Calculated properties

| crystal | space group | functional | remark | result |
|---|---|---|---|---|
| GaFe3Ge2 | P6/mmm | DFT (r2SCAN) | - | N(E) within ~0.2 eV of EF 0.408 states/eV per atom; spin polarisation of the electronic states near the Fermi level -12.01 %; largest atomic spin magnetic moment 2.215 μ_B |
| GaAuZr | P-6m2 | AM05 | doubtful: it relaxed to a cell whose proportions differ from the given one's by over 8% | formation energy per atom -0.65 eV/atom |